Simulation summary

zinc-blende GaAs (F-43m), Sn on Ga's site next to a vacancy of Ga, charge 0, spin 1, about Cs symmetry, nucleus: As with 3 Ga at 2.44 to 2.46 Å, 3.71 Å from the atom with the most spin, mean of 2 alike by DFT-HSE06 (remark: probably depends on the cell's size; the isotropic part lacks core polarization; in a test radical the isotropic part was over 25% off the all-electron value) -> ⁷⁵As hyperfine principal component A_1 (ordered by increasing magnitude) 143 MHz, ⁷⁵As hyperfine principal component A_2 (ordered by magnitude) 147 MHz, ⁷⁵As hyperfine principal component A_zz (largest in magnitude) 309 MHz